With DFT (LDA), we obtain for I6MnTi (R3) a highest spin magnetic moment among all atomic sites of 4.055 μB.
Calculations on a sheet of β-V2O5 (P21/m) (2 layers) with r²SCAN+rVV10 yield an electron affinity χ of 7.4 eV. In the lab, V2O5 (Pmmn) shows an electron affinity of 6.46 eV.
Calculations on the (11-20) surface of BiGa2P (R3m) (film 6.3 angstroms in thickness) with DFT (PBE) (remark: doubtful: the gap is so narrow that the bands may be crossed or inverted) yield a calculated Eg (direct) of 0.173 eV.
Calculations on Mg8NO7 (Fmmm) (closely spaced dopants) with DFT (r2SCAN) yield a closest separation of the N atom pair of 2.858 Å.
Calculations on CuPt-ordered AsGa2P with PBE0@PBE yield a calculated Eg (direct) of 2.475 eV. Experiment gives GaP0.5As0.5 (alloy, F-43m) a smallest direct gap of 2.04 eV (polycrystal, 1e+17 carriers per cm³, 300 K, electroreflectance).
With RPBE, we obtain for the (0 0 1) surface of lithium iodide (Fm-3m) (film 5.9 angstroms in thickness) (remark: doubtful: it includes the strain energy of another functional's geometry) a surface energy σ of 0.0 J/m².
Calculations on vanadium replacing tin (site 2 of 2) in HfO8Sn3 (C222) (1-in-12 replacement) with DFT (PBEsol) yield a substitution energy of -1.5 eV.
Calculations on HfN6Nb2Ta2Zr (Cm) with DFT (LDA) yield an electronic density of states near the Fermi level (within about 0.4 eV) of 0.325 states/eV per atom.
With DFT (PBEsol), we obtain for CHf3N4Nb2 (R-3m) a lattice parameter a of 3.158 Å and a lattice parameter c of 38.78 Å.
Calculations on the (010) surface of Si2N2O (Cmc21) (8.3 Å film) with PBE0@PBE yield a calculated Eg (direct) of 5.316 eV.
With DFT (PBE), we obtain for aluminum replacing silicon (site 1 of 2) in C4Si2TaTi (P3m1) (25% Al substitution) a lattice parameter a of 3.269 Å, a lattice parameter c of 10.76 Å, a ⟨d⟩ from the doped site to its 4 NNs of 2.007 Å and a change in cell volume per atom of 2.178 %.
With DFT (PBE), we obtain for S substituting for Sb (next to 3 Ga and 1 In) in InGa2Sb3 (P3m1) (1 in 12) a calculated ε(lowest unoccupied) − ε(highest occupied) of 0.000 eV.
With PET-OMat-S (machine-learned potential), we obtain for In3AsP2 (Cc) a volume of 27 Å³/atom.
Calculations on a (10-10) film of hafnium metal (approx. thickness 11 Å, Sc instead of the outermost Hf) with r²SCAN+rVV10 yield an electronic density of states near the Fermi level (within about 0.2 eV) of 0.944 states/eV per atom.
With DFT (PBE), we obtain for a neutral Sc-on-Ga antisite in Sc2GaAlO6 (R3) (40-atom cell) a mean outward NN displacement Δr around the defect of 0.063 Å and a maximum displacement of a host atom from its unrelaxed position of 0.097 Å.
Calculations on the (11-20) surface of lithium aluminum disulfide (P3m1) (film 7.5 angstroms in thickness) with PBEsol+D3 yield an electron affinity χ of 3.4 eV.